First-principles data

Compound; Symmetry; Theory; Remark; net magnetization [μB/atom]
Bi2LuV; P-3m1, No. 164; r2SCAN+rVV10; the magnetic order is undecided; 0.00
FePd3Sb2; P-6m2, No. 187; r2SCAN; -; 0.00
FeMoF6; P2/c; r2SCAN+U; -; 0.25
Cd2IrMgO6; P21/c, No. 14; HSE06; -; 0.00